- metaboric acid [P32, no. 145]: hybrid DFT (HSE06) calculated min. direct gap 10.00 eV
- HfGe2N4 [C2/m, no. 12]: DFT (r2SCAN) enthalpy of formation -0.67 eV per atom
- Hf2Fe3Co [R-3m, no. 166]: DFT (r2SCAN) net magnetization 1.19 μ_B/atom
- YMoSe3 [P-1, no. 2]: r2SCAN+rVV10 enthalpy of formation -1.34 eV per atom
- strontium tetraborate [C2, no. 5]: hybrid DFT (HSE06) net magnetization 0.00 μ_B/atom
- PdZnP2 [Pca21, no. 29]: DFT (r2SCAN) theoretical density 5.93 g/cm³, decomposition energy ΔE_d (compound minus competing phases) 208 meV atom⁻¹, cohesive energy per atom 3.34 eV per atom, D(E_F) 0.10 per eV per atom
- Sr3YRuO6 [R-3c, no. 167], double counting: following, bands: pbesol, kelvin: 600: PBEsol+DMFT at 600 K, paramagnetic E_g (DMFT, paramagnetic) 1.0 eV, largest persistent on-site moment along one axis in the paramagnetic DMFT solution 0.91 Bohr magnetons, maximum instantaneous local moment along a single axis (DMFT) 1.41 Bohr magnetons
- Nb3V2Ge [P21/m, no. 11]: DFT (r2SCAN) enthalpy of formation -0.25 eV per atom
- Y2Ti2Si3 [Pnma]: DFT (r2SCAN) average volume per atom 19.2 Å^3/atom
- CaMnO(SeO3) [P212121, no. 19]: r2SCAN+U maximum local moment m_max 3.99 Bohr magnetons, saturation magnetization 0.00 T, magnetic energy difference ΔE = E_other − E_FM (lowest-energy other order) -37 meV per magnetic atom
- Sn2Sb2O5 [P2/m]: r2SCAN+rVV10 net magnetization 0.00 μ_B/atom
- Li6LaAs3(0001) surface [R-3m, no. 166]: DFT (r2SCAN) surface energy per unit area 0.55 J/m²
- SrMo2O5 [P-1, no. 2]: DFT (r2SCAN) average volume per atom 14.1 Å^3/atom
- CuMnSBr [Pmn21, no. 31]: r2SCAN+U+rVV10 shear modulus of elasticity 13 GPa, Young modulus 36 GPa
- Fr2BiCu3F11 [Pm, no. 6]: r2SCAN+U shear modulus of elasticity 16 GPa, Young modulus 42 GPa
- Sc3In3N2O2F20 [P1, no. 1], start: r²SCAN: G₀W₀@r2SCAN smallest vertical quasi-particle gap at the G₀W₀ level with an r²SCAN reference 7.31 eV, minimum direct gap minus fundamental gap from G0W0 on top of r2SCAN 0.05 eV
- caesium selenide [Fm-3m, no. 225]: DFT (r2SCAN) shear modulus of elasticity 5 GPa, Young modulus 13 GPa
- SnSi6 [P-3m1]: DFT (r2SCAN) net magnetization 0.00 μ_B/atom
- Ba4LaTi5H6O9 [R3m, no. 160]: DFT (r2SCAN) average volume per atom 13.2 Å^3/atom
- Ge2TaSe4 [P-3m1]: r2SCAN+rVV10 average volume per atom 22.9 Å^3/atom
- Ag7Mg7Fe3AlO3F27 [P3, no. 143]: DFT (r2SCAN) theoretical density 4.84 g/cm³, decomposition energy ΔE_d (compound minus competing phases) 33 meV atom⁻¹, cohesive energy per atom 4.42 eV per atom
- NaCu3Mg2Ru2O12 [Pn-3, no. 201]: r2SCAN+U maximum local moment m_max 1.28 Bohr magnetons, saturation magnetization 0.00 T, magnetic energy difference ΔE = E_other − E_FM (lowest-energy other order) -63.5 meV per magnetic atom
- chalcopyrite ZnGeP2 [I-42d], (100) surface: DFT (r2SCAN) surface energy per unit area 0.98 J/m²
- NbVCr2Al2 [P-3m1, no. 164]: DFT (r2SCAN) theoretical density 5.58 g/cm³, cohesive energy per atom 4.37 eV per atom, D(E_F) 0.541 per eV per atom